First-principles data

## monoclinic HfO2 (space group P2_1/c, monoclinic), defect pair of a S-for-O substitution and a Hf vacancy, charge -1, spin 1/2, on the O site with 3 Hf at a mean 2.08 Å, about C1 symmetry, nucleus: O with 3 Hf at 2.03 to 2.18 Å, 5.01 Å from the atom with the most spin
r2SCAN on HSE06 geometries results
remark: this charge is never the stable one; the sign means little, as η is near 1
¹⁷O quadrupole coupling constant: 0.61 MHz